formula	space group	system	method	remark	result
ferroelectric orthorhombic zirconia	-	interstitial Pd atom	HSE06 hybrid DFT	a lower state may be missing; this method missed its lab check on levels	E<sub>ZPL</sub> (hole capture, initial charge 0) 2.96 eV; structural relaxation energy after a defect of charge 0 captures a hole 1.66 eV; ⟨ħω⟩ (h⁺ capture, initial q = 0) 43 meV; lower bound on the Huang–Rhys factor S for hole capture in charge state 0 38.9; ΔE<sub>b</sub> (classical, nonradiative hole capture, q = 0) 0.25 eV; luminescence peak if a centre of charge 0 captures a hole radiatively 1.30 eV
hexagonal lanthanum oxide	-	Ag incorporated on the La sublattice	r2SCAN with HSE06 band edges	-	ZPL position for electron capture by a center of charge 0 3.37 eV; reorganisation energy λ for electron capture by a centre of charge 0 1.26 eV; average phonon energy ⟨ħω⟩ for electron trapping at a defect of charge 0 62 meV; lower-bound Huang-Rhys factor for capture of an electron by the defect with charge 0 20.1; classical energy barrier to non-radiative electron capture by the defect in charge state 0 0.89 eV; emission linewidth at 300 K for electron capture by the 0 charge state 0.72 eV
2H-molybdenum diselenide	-	Sb incorporated on the Mo sublattice	HSE06 hybrid DFT	this method missed its lab check on levels	ZPL position for electron capture by a center of charge 0 0.94 eV; reorganisation energy λ for electron capture by a centre of charge 0 0.05 eV; E<sub>em</sub> (radiative e⁻ capture, initial charge 0) 0.89 eV; emission linewidth at 300 K for electron capture by the 0 charge state 0.12 eV
cubic In<sub>3</sub>AlAs<sub>4</sub>	#215	P incorporated on the Al sublattice, atomically ordered alloy	DD-RSH-CAM	-	E<sub>ZPL</sub> (hole capture, initial charge +1) 0.70 eV; structural relaxation energy after a defect of charge +1 captures a hole 0.23 eV; ⟨ħω⟩ (h⁺ capture, initial q = +1) 22 meV; lower bound on the Huang–Rhys factor S for hole capture in charge state +1 10.4; ΔE<sub>b</sub> (classical, nonradiative hole capture, q = +1) 0.24 eV; luminescence peak if a centre of charge +1 captures a hole radiatively 0.47 eV
BN	F-43m	Y on B's site	HSE06 hybrid DFT	not converged with the cell's size	ZPL position for electron capture by a center of charge +1 5.50 eV; reorganisation energy λ for electron capture by a centre of charge +1 0.69 eV; average phonon energy ⟨ħω⟩ for electron trapping at a defect of charge +1 93 meV; lower-bound Huang-Rhys factor for capture of an electron by the defect with charge +1 7.4; classical energy barrier to non-radiative electron capture by the defect in charge state +1 8.35 eV; E<sub>em</sub> (radiative e⁻ capture, initial charge +1) 4.80 eV
zinc-blende GaP	F-43m	Mo on Ga's site	DD-RSH-CAM	-	ZPL position for electron capture by a center of charge +1 1.29 eV; reorganisation energy λ for electron capture by a centre of charge +1 0.12 eV; average phonon energy ⟨ħω⟩ for electron trapping at a defect of charge +1 30 meV; lower-bound Huang-Rhys factor for capture of an electron by the defect with charge +1 3.8; classical energy barrier to non-radiative electron capture by the defect in charge state +1 2.93 eV; E<sub>em</sub> (radiative e⁻ capture, initial charge +1) 1.17 eV
diamond cubic silicon	-	interstitial As atom	HSE06 hybrid DFT	a lower state may be missing; this method missed its lab check on levels	ZPL position for electron capture by a center of charge +1 0.59 eV; reorganisation energy λ for electron capture by a centre of charge +1 0.18 eV; average phonon energy ⟨ħω⟩ for electron trapping at a defect of charge +1 30 meV; lower-bound Huang-Rhys factor for capture of an electron by the defect with charge +1 6.2; classical energy barrier to non-radiative electron capture by the defect in charge state +1 0.23 eV; E<sub>em</sub> (radiative e⁻ capture, initial charge +1) 0.41 eV
monoclinic gallium oxide	-	N incorporated on the O sublattice, 4i Wyckoff site, 3 Ga neighbours, mean distance 1.87 Å	r2SCAN with HSE06 band edges	this method missed its lab check on levels	E<sub>ZPL</sub> (hole capture, initial charge -1) 3.03 eV; structural relaxation energy after a defect of charge -1 captures a hole 1.01 eV; ⟨ħω⟩ (h⁺ capture, initial q = -1) 57 meV; lower bound on the Huang–Rhys factor S for hole capture in charge state -1 17.7; ΔE<sub>b</sub> (classical, nonradiative hole capture, q = -1) 1.02 eV; PL FWHM (300 K, hole capture, initial charge -1) 0.63 eV